| Formula | Space group | System | Method | Remark | Result |
|---|---|---|---|---|---|
| Hg2ORb4(010) slab | C2/m | 8.5 Å thick film | HSE06 | doubtful: the cells may differ in a second way, such as a distortion that only some of them made, so their differences needn't come from the stated change | electron affinity χ 1.69 eV |
| tantalum phosphide | I41md | bromine at the phosphorus position, substituted fraction x = 1/18 | rMS-RPBEl | doubtful: it includes the strain energy of another functional's geometry | energy of substitution 3.50 eV |